low-density a-InGaZnO4 model with ρ = 5.24 g·cm⁻³, Ga atom (with a share of the trapped electrons; neighbours O at 1.93, 2.02 and 2.05 Å; nearest metal Zn at 2.47 Å; 1.67 Å from the defect) at an O vacancy holding one H (charge -1; as H on metal; the missing O was bonded to 2 Ga and 1 Zn; nearest metals Zn at 1.5 Å, Ga at 1.7 Å, Ga at 2.1 Å, In at 3.3 Å and In at 3.8 Å) by LAK on r2SCAN geometries (remark: such values missed their lab check; a learned potential made the glass; metals trap two of the electrons, and in HSE06 such forms are almost never as stable as charge +1) → ⁷¹Ga C_Q -35.1 MHz, η (EFG) 0.24